Calculated properties

Q: What does PET-MAD-S 1.6+D3(BJ) (machine-learned potential) give for ZrSSe (P2/m, no. 10)?
A: The mean atomic volume is 24.2 A^3/atom.

Task: estimate the GW (G0W0 from PBE) result for HfTiO4 (P-4m2, no. 115) (on the lattice of HfSnO4).
Answer: calculated smallest direct gap 3.755 eV

Q: What does DFT (PBE) give for a freestanding sheet of PbI2?
A: The cell parameter a is 4.666 Å, the mean nearest-neighbour distance is 3.275 Å and the thickness excluding van der Waals radii is 3.724 Å.

Q: What does DFT (PBE) give for Pt2S2SeTe (Cm) (remark: doubtful: it includes the strain energy of another functional's geometry)?
A: The E_form is -0.27 eV atom⁻¹.